Computed values

Formula, Symmetry, Case, Method, Remark, Result
alpha-Al2O3, "R-3c, rhombohedral", "complex formed by a zinc-for-aluminum substitution and a zinc-for-aluminum substitution, lowest-energy configuration for each charge state", HSE06, not checked against measurements, "ΔV_rel (q = -1, EF = EV) 10.0 Å3; relaxation volume for q = -1, EF at the CBM 1.8 Å3"
4H-SiC, "P6_3mc, hexagonal", "complex formed by an oxygen-for-carbon substitution and a titanium-for-silicon substitution, lowest-energy configuration for each charge state", DD-r2SCAN, the spin is unsure; not checked against measurements, "V_rel (q = 0) 6.0 Å3; formation energy sensitivity to equibiaxial tensile strain in the (001) plane for the defect with charge 0, ∂E_form/∂ε -108 meV/%; strain derivative of the defect formation energy for uniaxial stress along [100] (tensile strain positive), charge state 0, minimum over defect orientations -70 meV/%; strain sensitivity of the defect formation energy under [100] uniaxial tensile stress, signed maximum over orientations (q = 0) 10 meV/%"
monoclinic HfO2, P21/c, "C on O's site next to W on Hf's site, in its lowest form at each charge", HSE06, not checked against measurements, "ΔV_rel (q = -1, EF = EV) 2.8 Å3; relaxation volume for q = -1, EF at the CBM 2.7 Å3"
wurtzite AlN, "P6_3mc, hexagonal", "complex formed by a silicon-for-aluminum substitution and a zirconium-for-aluminum substitution, lowest-energy configuration for each charge state", HSE06, not checked against measurements, "ΔV_rel (q = +1, EF = EV) 5.9 Å3; relaxation volume for q = +1, EF at the CBM 12.9 Å3; slope of defect formation energy vs. (001) biaxial tensile strain, charge state +1, Fermi level at VBM -101 meV/%; lowest slope of formation energy vs. tensile strain among defect orientations, uniaxial stress along [100], charge +1, Fermi level at the valence band maximum -66 meV/%; formation energy change per unit tensile strain under [100] uniaxial stress, highest value over orientations, q = +1, EF at the valence band maximum -8 meV/%"
monoclinic ZrO2, "P2_1/c, monoclinic", "complex formed by a calcium-for-zirconium substitution and interstitial hydrogen, lowest-energy configuration for each charge state", r2SCAN, not checked against measurements, "ΔV_rel (q = -1, EF = EV) 8.8 Å3; relaxation volume for q = -1, EF at the CBM 8.7 Å3; slope of defect formation energy vs. (001) biaxial tensile strain, charge state -1, Fermi level at VBM -162 meV/%; strain coefficient of the formation energy for uniaxial stress along [100], tension positive, charge state q = -1, EF = VBM -105 meV/%"